DFT results

HfO2(001) (monoclinic, aminated, 3.8 bridging NH2 + 3.8 bridging OH per nm²), O atom (in C7H5CoO2; bonded to C, and to 2 Hf of the surface) of reacted CoCp(CO)2 (turned into C7H7CoNO2 (with NH2 from the slab, on Hf)), adsorption density 0.95 nm⁻² / r²SCAN on r²SCAN+rVV10 geometries (remark: the surface is metastable, as it has a lower form; other products may be lower) / ground-state Bader charge of O: -1.29 e